Calculations on monoclinic BaLaBiCl<sub>8</sub> (C2, no. 5) with PET-OMat-S (machine-learned potential) (remark: doubtful: the cell and its end members may not have kept one structure) yield an energy relative to the composition-weighted average of BaLa<sub>2</sub>Cl<sub>8</sub> and BaBi<sub>2</sub>Cl<sub>8</sub> in their C2/m forms of 1.435 meV per atom.